Computed values

Task: estimate the LAK on r2SCAN geometries result for rutile GeO2 (P42/mnm) doped with Ta on 6.25% of the Ge sites (2.2×10²¹ cm⁻³) (neutral dopants on a regular lattice, r2SCAN cell of the dopant-free crystal, SOC off) (remark: not checked against measurements).
Answer: mean energy of the minority-spin Ta d level in the conduction band (above the valence band edge) 5.50 eV, bottom of the minority-spin Ta d level in the conduction band (above the valence band edge) 5.01 eV, top of the minority-spin Ta d level in the conduction band (above the valence band edge) 5.96 eV, filling of the minority-spin Ta d level in the conduction band 0.0 % and share on Ta of the minority-spin Ta d level in the conduction band 61 %